Calculated properties

[SOGGA] VZr2 (P6/mmm): wavenumber of the lowest-lying optical phonon at the Brillouin zone centre (negative if imaginary) = 25.22 1/cm
[GGA-PBEsol] AgCoP (F-43m): wavenumber of the lowest-lying optical phonon at the Brillouin zone centre (negative if imaginary) = 183.7 1/cm
[GGA-PBEsol] K3Ag2AuF6 (C2/m): wavenumber of the lowest-lying optical phonon at the Brillouin zone centre (negative if imaginary) = -32.92 1/cm, average high-frequency dielectric constant = 2.667, orientationally averaged refractive index in the long-wavelength limit = 1.633
[SevenNet-l3i5 (machine-learned potential)] W2HfSi2C5 (P3m1): wavenumber of the lowest-lying optical phonon at the Brillouin zone centre (negative if imaginary) = 32.67 1/cm
[r2SCAN+D3(BJ)] CuAlCOCl4 (P-1), [100] axis strained uniaxially by -1%: wavenumber of the lowest-lying optical phonon at the Brillouin zone centre (negative if imaginary) = 35.57 1/cm
[GGA-PBEsol] NiF3 (Pm-3m), keeping the TiF3 lattice: wavenumber of the lowest-lying optical phonon at the Brillouin zone centre (negative if imaginary) = 127.9 1/cm
[HSE12s] IrAgCu3 (Cm): wavenumber of the lowest-lying optical phonon at the Brillouin zone centre (negative if imaginary) = 44.45 1/cm
[r²SCAN] Zn3Al2Te6 (R3): wavenumber of the lowest-lying optical phonon at the Brillouin zone centre (negative if imaginary) = 45.09 1/cm, average high-frequency dielectric constant = 7.285, orientationally averaged refractive index in the long-wavelength limit = 2.699, extraordinary minus ordinary refractive index = 0.040
[HISS] BaSiF6 (R-3m), [0001] axis strained uniaxially by +3%: wavenumber of the lowest-lying optical phonon at the Brillouin zone centre (negative if imaginary) = 30.64 1/cm
[r²SCAN] SrAg5 (P6/mmm): wavenumber of the lowest-lying optical phonon at the Brillouin zone centre (negative if imaginary) = 49.83 1/cm
[rVV10] GdHBr2 (P63/mmc), keeping the ErHBr2 lattice: wavenumber of the lowest-lying optical phonon at the Brillouin zone centre (negative if imaginary) = 21.70 1/cm
[GGA-PBEsol] CdGe4Te5 (I4/mmm): wavenumber of the lowest-lying optical phonon at the Brillouin zone centre (negative if imaginary) = -69.80 1/cm
[r2SCAN+D3(BJ)] BaBi2O4 (C2/m), at p = 1.5 GPa: wavenumber of the lowest-lying optical phonon at the Brillouin zone centre (negative if imaginary) = 42.97 1/cm
[HSE] CsLiMgTe2 (C2/m): wavenumber of the lowest-lying optical phonon at the Brillouin zone centre (negative if imaginary) = 33.92 1/cm
[PET-MAD-S 1.6 (machine-learned potential)] MgGa2GeN4 (I-42m): wavenumber of the lowest-lying optical phonon at the Brillouin zone centre (negative if imaginary) = 207.5 1/cm
[MACE-MPA-0 (machine-learned potential)] Fe2AlSi2 (P-3m1): wavenumber of the lowest-lying optical phonon at the Brillouin zone centre (negative if imaginary) = 162.1 1/cm
[GGA-PBEsol] Cd3ZnSTe3 (R3m), +1.5% biaxial strain in the (11-20) plane: wavenumber of the lowest-lying optical phonon at the Brillouin zone centre (negative if imaginary) = 25.19 1/cm
[PET-OMat-S (machine-learned potential)] Ti4WGa3 (P4/mmm): wavenumber of the lowest-lying optical phonon at the Brillouin zone centre (negative if imaginary) = 79.38 1/cm
[PET-OMat-S (machine-learned potential)] In5AlN3P3 (P3m1): wavenumber of the lowest-lying optical phonon at the Brillouin zone centre (negative if imaginary) = 33.58 1/cm
[GGA-PBEsol] LiScRhSb (F-43m): wavenumber of the lowest-lying optical phonon at the Brillouin zone centre (negative if imaginary) = 161.7 1/cm, lattice thermal conductivity (κxx + κyy + κzz)/3 at 300 K = 11.01 W/mK, average κL at 300 K (isotopically pure) = 11.09 W/mK, extraordinary minus ordinary refractive index = 0.000
[MACE-MPA-0 (machine-learned potential)] WRu4Al3 (I4/mmm), [100] axis strained uniaxially by -1.5%: wavenumber of the lowest-lying optical phonon at the Brillouin zone centre (negative if imaginary) = 116.2 1/cm
[PET-MAD-S 1.6 (machine-learned potential)] NaCaLaCl6 (P3): wavenumber of the lowest-lying optical phonon at the Brillouin zone centre (negative if imaginary) = 66.78 1/cm
[HSE12s] TaW3Mo4 (Pmmm): wavenumber of the lowest-lying optical phonon at the Brillouin zone centre (negative if imaginary) = 104.6 1/cm
[GGA-PBEsol] YRhAgZn (F-43m): wavenumber of the lowest-lying optical phonon at the Brillouin zone centre (negative if imaginary) = 87.75 1/cm